Simulation summary

| Crystal | Symmetry | System | Method | Remark | Result |
|---|---|---|---|---|---|
| adsorbate-free Pd(111) | - | surface Pd atom (bonded to 9 Pd, and to Si of the adsorbate; level with the adsorbate-free surface's top heavy atom) beside reacted SiH4 (split into SiH (on Pd) and 3 × H (on Pd)), coverage 0.95 per nm² | r2SCAN+rVV10 | other products may be lower | shortest bond length Pd-Pd 2.67 Å; longest bond length Pd-Pd 2.90 Å; bond length Pd-Si (to the adsorbate) 2.22 Å |
| Ge (germanium) | - | Ga-N pair (Ga_Ge–N_Ge), at the measured lattice, charge -1, spin 1/2, about C3v symmetry, nucleus: Ge with 4 Ge at 2.45 to 2.46 Å, 9.67 Å from the atom with the most spin, mean of 3 alike | DFT-HSE06 | the cell is far too small for this state; sensitive to the k-mesh | net spin on the atom (in its Voronoi cell) 0.004 electrons; net s spin on the atom (in its PAW sphere) 0.002 electrons; net p spin on the atom (in its PAW sphere) 0.001 electrons |
| amorphous InGaZnO_x (In/Ga/Zn molar ratio 1/4/1) | - | Ga atom (bonded to 4 O at 1.84 to 1.87 Å), defect-free, quenched sample 3 | DFT-r2SCAN | such values missed their lab check; a learned potential made the glass | quadrupole coupling C_Q of ⁷¹Ga -19.7 MHz; field-gradient asymmetry η 0.41 |
| InAlP2 (P-4m2) with Mg on 12.5% of the Al sites (1.4×10²¹ cm⁻³) | - | ordered alloy, periodic array of neutral dopants, at the undoped r2SCAN lattice | DFT-r2SCAN | not checked against measurements | mean linear lattice strain if the cell were freed 0.366 %; lattice strain along c if the cell were freed 0.254 %; lattice strain perpendicular to c if the cell were freed 0.422 %; linear lattice strain per dopant density 2.69 Å³; theoretical change in the band gap from the dopants' lattice strain alone 0.025 eV |
| free-standing (001) slab of monoclinic (P21/c) Hf0.5Zr0.5O2 with 6 cation layers | - | Hf and Zr in alternate planes, 2×1 cell, bare, doped with 1 Be for Hf and 1 O vacancy per 53 Å² cell, dopants in the middle layers | PBEsol on r2SCAN+rVV10 geometries | not checked against measurements | solution energy (taking up wurtzite BeO and giving off monoclinic HfO2) 2.289 eV per Be |
| monoclinic hafnium(IV) oxide | - | Sr-vacancy pair (Sr_Hf–v_O), charge 0, on the O site with 3 Hf at 2.04 to 2.14 Å, atom: O with 2 Hf at 1.95 to 2.05 Å and 1 Sr at 2.27 Å, 2.3 Å from the defect | DFT-r2SCAN | - | Bader charge of O (ground state) -1.29 e; change in the Bader charge of O (from the perfect crystal) 0.00 e |
| TiAl3 | I4/mmm | K migration by the vacancy mechanism, on Al's site, paired with a vacancy of Al | optB86b-vdW on r2SCAN geometries | not checked against measurements; activation energies built on it missed their lab check | migration barrier (within the (001) plane) 1.60 eV; upper bound on the migration barrier (in all three dimensions) 2.20 eV; top of the highest hop in which the guest moves (above the lowest guest-vacancy pair) 1.60 eV |
| Ni(PF3)/NiAl(100) (Al-terminated) | - | - | r2SCAN+rVV10//rev-vdW-DF2 | the same calculation in rev-vdW-DF2 missed its lab check | formation energy (against Ni(s), HF(g), PH3(g) and H2(g)) -3.58 eV |
| indium zinc oxide (amorphous, 1 In per 2 Zn) | - | O atom (bonded to 2 In and 2 Zn at 1.98 to 2.24 Å), defect-free, quenched sample 7 | DFT-r2SCAN | such values missed their lab check; a learned potential made the glass | quadrupole coupling C_Q of ¹⁷O -3.04 MHz; field-gradient asymmetry η 0.68 |
| gaseous YCl2(NiPr2) | - | name: dichloro(diisopropylamido)yttrium | G0W0@ωB97X-D3(BJ)//ωB97X-D3(BJ) | not checked against measurements | binding energy of occupied level 1 (counted from the highest, with levels of like energy grouped) 8.3 eV; binding energy of occupied level 2 (counted from the highest, with levels of like energy grouped) 10.3 eV; binding energy of occupied level 3 (counted from the highest, with levels of like energy grouped) 11.0 eV; binding energy of occupied level 4 (counted from the highest, with levels of like energy grouped) 11.1 eV; binding energy of occupied level 5 (counted from the highest, with levels of like energy grouped) 11.2 eV; binding energy of occupied level 6 (counted from the highest, with levels of like energy grouped) 11.5 eV |
| substoichiometric antipolar Pbca ZrO2 missing 3.12% of its oxygen atoms, with the vacancies uncompensated | - | clamped to the polar phase's (001) plane at +2% biaxial strain, in its own lowest orientation, Zr32O62 cell | DFT-PBEsol | not checked against measurements | energy relative to the polar Pca21 film -16.1 meV per formula unit |
| bare Pt(111) | - | ordered monolayer of the carboxylic acid C12H25NO2 (R-COOH → RCOO* + ½ H2, R = 11-aminoundecyl), 4.28 molecules per nm², 2 per cell | rev-vdW-DF2 | this kind of calculation missed its lab check | monolayer thickness (from the uncoated surface's top atom to the molecules', not counting H) 13.7 Å |
| amorphous SiO2 surface with 4.1 OH groups per nm² | - | band of the torsion of CH3 bonded to C (one mode per cell) at the reacting site after the step O-H* + SiMe3(NEt2) → O-SiMe2(NEt2)* + CH4, 1.5 nm² cell | DFT-PBEsol | not checked against measurements; one small patch, and a learned potential made the glass; the product may have lower forms; less sure, as it couples to atoms that were held; rough, from few k-points | infrared intensity (per cell, summed over both in-plane directions) 8.6 km/mol |
| Sb adatom at a close-packed Rh(100) step | - | - | RPBE | not checked against measurements | adsorption energy at the step's foot, from the free atom (negative if bound) -4.795 eV |
| gaseous RuH(CO)4 | - | name: tetracarbonylhydridoruthenium | binary-encounter-Bethe (BEB) theory on G0W0 levels//ωB97X-D3(BJ) | not checked against measurements | electron-impact ionization rate coefficient (Maxwellian electrons, kT = 2 eV) 5.2e-16 m³/s; electron-impact ionization rate coefficient (Maxwellian electrons, kT = 3 eV) 3.6e-15 m³/s; electron-impact ionization rate coefficient (Maxwellian electrons, kT = 5 eV) 2.1e-14 m³/s; electron-impact ionization rate coefficient (Maxwellian electrons, kT = 10 eV) 1.1e-13 m³/s |
| rutile tin(IV) oxide | - | Ga-Ta pair (Ga_Sn–Ta_Sn), charge +1, spin 1/2, about Cs symmetry, nucleus: Sn with 6 O at 2.03 to 2.21 Å, 2.21 Å from the atom with the most spin | DFT-HSE06 | - | net spin on the atom (in its Voronoi cell) -0.006 electrons; net s spin on the atom (in its PAW sphere) -0.003 electrons; net p spin on the atom (in its PAW sphere) -0.006 electrons; net d spin on the atom (in its PAW sphere) -0.003 electrons; net f spin on the atom (in its PAW sphere) 0.001 electrons |